Simulation summary

At the DFT (r2SCAN) level, RbCaCdF$_6$ (space group Imma) shows a principal EFG component V$_{zz}$ at the Rb site of -2.64 ×10²¹ V/m², a η$_Q$(Rb) of 0.22, a magnitude of the Rb quadrupole coupling constant of 8.54 MHz, a highest-frequency Rb NQR line of 4.30 MHz, a principal EFG component V$_{zz}$ at the Ca site of -4.57 ×10²¹ V/m² and a η$_Q$(Ca) of 0.10.

According to DFT (r2SCAN), Ba2Ga7Ge (space group P-4m2) has a principal EFG component V$_{zz}$ at the Ba site of 2.79 ×10²¹ V/m², a η$_Q$(Ba) of 0.42, a magnitude of the Ba quadrupole coupling constant of 15.9 MHz, a highest-frequency Ba NQR line of 8.20 MHz, a principal EFG component V$_{zz}$ at the Ge site of -10.8 ×10²¹ V/m² and a η$_Q$(Ge) of 0.00.

According to r2SCAN+rVV10, CaLa$_2$Bi$_3$ (space group Immm) has an ε$_2$^inter(3 eV) of 8.9 and an ε$_2$^inter(5 eV) of 11.

According to DFT (r2SCAN), Cr2B (space group Fddd) has an occupation n_3d per Cr atom of 5.1, a band center ε_3d − E$_F$ of occupied Cr states of -2.46 eV, an occupation n_2p per B atom of 2.6 and a band center ε_2p − E$_F$ of occupied B states of -4.40 eV.

According to DFT (r2SCAN), UTaB$_4$ (space group P6/mmm) has an ε$_2$^inter(3 eV) of 16 and an ε$_2$^inter(5 eV) of 10.

According to DFT (r2SCAN), 99Ru Mössbauer spectroscopy of CaLaRu$_6$B$_4$ (space group Pmmm) has an average isomer shift relative to Ru metal of -0.18 mm/s.

At the DFT (r2SCAN) level, LaNi$_5$Ge$_3$ (space group Cmcm) shows a principal EFG component V$_{zz}$ at the La site of 2.42 ×10²¹ V/m², a η$_Q$(La) of 0.12, a magnitude of the La quadrupole coupling constant of 12.0 MHz and a highest-frequency La NQR line of 2.58 MHz.

According to DFT (r2SCAN), Rb$_3$TbHo$_2$O$_6$ (space group C2/m) has an E$_{form}$ of -2.98 eV per atom.